Computed values

Task: estimate the WC result for Cr1 Si6 V2 [C222] (+3% biaxial strain in the (100) plane, other dimensions held).
Answer: calculated band gap 0.00 eV